Calculated properties

Calculations on a Hf_{W}⁰ center in HfTa2WSi2 (space group Fmm2) (36-atom supercell) with r2SCAN yield an average outward breathing displacement of the defect's nearest neighbours of 0.017 Å and a max. displacement of host atoms of 0.087 Å. Calculations on a V_{W}⁰ center (site 1 of 2) in W2MoAl3N6 (space group P3m1) (48-atom supercell) with r2SCAN yield an average outward breathing displacement of the defect's nearest neighbours of 0.088 Å. Calculations on a V_{Cr}⁰ center (6-fold site) in Cr3AgO8 (space group P-1) (36-atom supercell) with r2SCAN yield an average outward breathing displacement of the defect's nearest neighbours of 0.255 Å and a max. displacement of host atoms of 0.384 Å. With r2SCAN, we obtain for a neutral Se vacancy in CdZn3S3Se (space group Pma2) (32-atom cell) an average outward breathing displacement of the defect's nearest neighbours of -0.291 Å and a max. displacement of host atoms of 0.963 Å. With PBEsol, we obtain for a neutral Ce-on-Co antisite (10-fold site) in Ce2Fe12Co5 (space group R-3m) (38-atom cell) (remark: doubtful) an average outward breathing displacement of the defect's nearest neighbours of 0.103 Å and a max. displacement of host atoms of 0.180 Å. With r2SCAN, we obtain for a neutral Sc vacancy in Mg3Sc3Rh2 (space group P-62m) (24-atom cell) an average outward breathing displacement of the defect's nearest neighbours of -0.029 Å and a max. displacement of host atoms of 0.245 Å. Calculations on a Co_{Zr}⁰ center in Zr2IrCo (space group R-3m) (32-atom supercell) with r2SCAN yield an average outward breathing displacement of the defect's nearest neighbours of 0.049 Å and a max. displacement of host atoms of 0.149 Å. Calculations on a neutral Gd vacancy in CsGdS2 (space group P63/mmc) (32-atom cell) with PBEsol yield an average outward breathing displacement of the defect's nearest neighbours of 0.208 Å and a max. displacement of host atoms of 0.216 Å.